Simulation summary

SrBa₅O₂Se₄ (C2/m)
functional: HSE06 hybrid DFT
mean distance between the oxygen site and the 6 closest atoms: 2.948 angstrom

Zr6ScGa2O3 (C2/m)
functional: r2SCAN meta-GGA
mean distance between the oxygen site and the 6 closest atoms: 2.295 angstrom

Li4AgAu3O4 (C2/m)
functional: DFT (PBEsol)
mean distance between the oxygen site and the 6 closest atoms: 2.112 angstrom

Ca₄SOF₄ (C2/m)
functional: r2SCAN meta-GGA
mean distance between the oxygen site and the 6 closest atoms: 2.597 angstrom

Sr₅BaSO₃Te₂ (Cm)
functional: HSE06 hybrid DFT
mean distance between the oxygen site and the 6 closest atoms: 2.742 angstrom

Mg₄GeS₂O₃ (Cm)
functional: r2SCAN meta-GGA
mean distance between the oxygen site and the 6 closest atoms: 2.331 angstrom